Simulation summary

Compound	Symmetry	Method	Remark	Result
NbRu4Mo	P-6m2	PET-OMat-S (machine-learned potential)	without LO-TO splitting	highest-frequency Γ mode without LO–TO splitting 243 1/cm
ScAlN2	I41/amd	optPBE-vdW	-	volume per atom 10.2 Å³/atom